Cu3Zn2 (R-3m, rhombohedral), +4.5% (0001) biaxial strain, out-of-plane dimension fixed by PET-OMAD-S (machine-learned potential) → strain energy 37.11 meV/atom, mean in-plane stress σ∥ (positive = tensile) 9.616 GPa
TiV3O8 (P2/m), at 5 GPa by rSCAN → net magnetic moment μ 0.2 Bohr magnetons per atom